First-principles data

r²SCAN run on SrLa2ZrO6 (No. 148) finished: hole mass (harmonic mean over directions) = 1.745 m_e
mBEEF run on CdAsSe3 (R-3) (remark: doubtful) finished: hole mass (harmonic mean over directions) = 1.034 m_e
r²SCAN run on YLuO3 (No. 155) finished: energy of formation = -3.83 eV per atom
r²SCAN run on CoNi3Ag2 (No. 10) finished: mean distance from the Ag site to its 12 nearest neighbours = 2.708 Å
HSE run on Rb5LiO6 (Imm2) (remark: doubtful: the cell and its end members may not have kept one structure) finished: energy of mixing from RbO and LiO in the Immm structure = 22.04 meV/atom
r²SCAN+D3(BJ) run on Mg2V2I3Br5 (Cm) (remark: not the ground state) finished: energy of formation = -1.52 eV per atom
DFT-LDA run on RhNiCuAl3 (No. 99) finished: energy of formation = -0.68 eV per atom
PET-OMat-S (machine-learned potential) run on Cs2Na3LiSbAs (Pm) (remark: without LO-TO splitting) finished: top optical phonon = 261 cm⁻¹
HSE03 run on SrH2PbO2Br2 (No. 8) finished: calculated band gap = 4.04 eV
GGA-PBEsol run on Ti3Pt2PdZn2Al (No. 38) finished: density of states within about 0.2 eV of the Fermi level = 0.586 states/eV per atom, shear modulus (Hill average) = 81.01 GPa, Young's modulus (Hill average) = 210.1 GPa, Poisson's ratio (Hill average) = 0.296, longitudinal speed of sound in a polycrystal = 5.292 km/s, transverse speed of sound in a polycrystal = 2.847 km/s
BEEF-vdW run on ordered Cs0.25Rb0.25K0.5Cl (No. 10) finished: energy of formation = -2.12 eV per atom
GGA-PBEsol run on Sc3RhAl3Sn2 (No. 189) finished: resistivity at 300 K = 30.6 μΩ cm
r²SCAN run on WNi2 (No. 63) finished: density of states within about 0.2 eV of the Fermi level = 0.431 states/eV per atom
GGA-PBEsol run on Y2LuCrO (No. 123), at 15 GPa finished: lowest optical phonon at the zone centre (negative if imaginary) = 104.9 cm⁻¹
HISS run on RbGaH4 (No. 216), on the lattice of CsGaH4 finished: calculated band gap = 6.54 eV
r²SCAN+SOC run on Nb6CN2 (P312) finished: density of states within about 0.2 eV of the Fermi level = 0.315 states/eV per atom